[SevenNet-0 (machine-learned potential)] ZrMn6AlSn5 (P-6m2): ΔE_f = -0.16 eV per atom
[HSE12] BiCaS2Br(010) (C2/m), 8.0 Å thick layer: calculated band gap = 3.35 eV